Simulation summary

According to DFT-r2SCAN, Au$_{2}$CdSiSe$_{2}$STe (space group #8) has an electron band mass of 0.60 m_0.